First-principles data

Ba6Bi3O2 [I4/mmm] by r²SCAN+rVV10 -> energy of formation -1.77 eV per atom
Fe₆Ge₁₆Si₃ [R3̄m] by r2SCAN -> energy of formation 0.01 eV per atom
CdZnInSbTe2 [Cc] by r²SCAN+rVV10 -> energy of formation -0.38 eV per atom
InBa₃P₃ [Cmce] by r2SCAN -> energy of formation -1.13 eV per atom
copper chromium disulfide (CuCrS₂) [P6₃mc] by r²SCAN+rVV10 -> energy of formation -0.77 eV per atom
ditantalum nitride (Ta₂N) [P4₂/mnm] by r2SCAN -> energy of formation -0.88 eV per atom [lab value: Ta2N (phase not stated): formation enthalpy = -65 kcal/mol (298 K)]
Ca3ReN3 [P63/m] by r2SCAN -> energy of formation -0.93 eV per atom
ordered Ga₀.₅Al₁.₅O₃ [R3] by r2SCAN -> energy of formation -3.00 eV per atom